First-principles data

formula	system	functional	remark	(-1/0) charge transition level below the CBM [eV]	(-2/-1) charge transition level below the CBM [eV]	(-1/0) charge transition level above the VBM [eV]	(-2/-1) charge transition level above the VBM [eV]
interstitial oxygen in amorphous InGaZnO4	at a site where it rests at charge 0 as a peroxide ion, with O bonded to Ga at 1.88 Å, Zn at 1.98 Å, and O bonded to Zn at 2.02 Å, In at 2.45 Å	HSE	a learned potential made the glass; not checked against measurements, and a related check on crystals missed; a single hole may be bound too weakly; one site in one model; includes a lasting rearrangement of the glass	0.85	1.51	1.72	1.06